DFT results

RuCu2Al3 [P-3m1]; BEEF-vdW (remark: without LO-TO splitting); highest zone-center phonon frequency 316 cm-1
Pt₂NiAgAl₆ [P3m1, No. 156]; EAM (force field) (remark: without LO-TO splitting); highest zone-center phonon frequency 307 cm-1
C28H22O2S4 [P21/c], at 0.5 GPa; rVV10 (remark: without LO-TO splitting); highest zone-center phonon frequency 3168 cm-1
AgZn₅ [I4/mcm, No. 140]; PET-MAD-S 1.6 (machine-learned potential) (remark: without LO-TO splitting); highest zone-center phonon frequency 262 cm-1
HgCdSeTe [P3m1, No. 156]; SevenNet-0 (machine-learned potential) (remark: without LO-TO splitting); highest zone-center phonon frequency 153 cm-1
WZnGa₂ [I4̄m2, No. 119]; SevenNet-0 (machine-learned potential) (remark: without LO-TO splitting); highest zone-center phonon frequency 197 cm-1
C₂H₉N₄O₄As [Cc, No. 9], under 0.5 GPa pressure; r²SCAN+D3(BJ) (remark: without LO-TO splitting); highest zone-center phonon frequency 3560 cm-1
TiV₂MoO₆ [R3, No. 146]; MACE-MPA-0 (machine-learned potential) (remark: doubtful: it relaxed to a cell whose proportions differ from the given one's by over 8%; without LO-TO splitting); highest zone-center phonon frequency 634 cm-1